Computed values

crystal; system; functional; remark; result
wurtzite Al₀.₆₇Sc₀.₃₃N with Ca on 4.17% of the cation sites and O on 4.17% of the anion sites; σ = 0, monodomain, single SQS configuration, Al₃₀Sc₁₆Ca₂N₄₆O₂; DFT-PBEsol; not checked against measurements; "elastic constant C11 281 GPa; elastic constant C12 152 GPa; elastic constant C13 129 GPa; elastic constant C33 160 GPa; elastic constant C44 99 GPa"
polar orthorhombic (Pca21) ZrO2 with Al on 6.25% of the cation sites, Ge on 3.12% of the cation sites and compensating vacancies on 1.56% of the O sites; stress-free, one quasi-random Zr29Al2GeO63 cell, single domain, axis 1 the long one and 3 along the polarization as counted from fluorite; DFT (LDA); "not checked against measurements; the polar phase is strongly distorted"; "elastic constant C11 331 GPa; elastic constant C22 392 GPa; elastic constant C33 403 GPa; elastic constant C23 142 GPa; elastic constant C13 117 GPa; elastic constant C12 139 GPa"